{"formula": "bare Ru(0001)", "case": "reaction Ru(EtCp)2 → C14H17Ru* + H* (by C-H scission; Ru(EtCp)2 = bis(ethylcyclopentadienyl)ruthenium) at a full inhibitor layer of hexanethiol (bound by HexSH → C6H13S* + ½ H2; 5.7 per nm²), less one molecule per cell,, 1.57 nm² cell, gas at 10 Pa", "xc": "transition-state theory on r²SCAN+rVV10", "remark": "not checked against measurements; with estimated vibrations", "log10 of the rate constant of the reaction from the adsorbed state in s⁻¹ (250 °C)": 1.0}